| crystal | theory | remark | surface energy per unit area [J/m^2] |
|---|---|---|---|
| (0001)-oriented 1:2 ordered perovskite Ba₃ZnTa₂O₉ surface | r2SCAN+rVV10 | may be polar | 1.86 |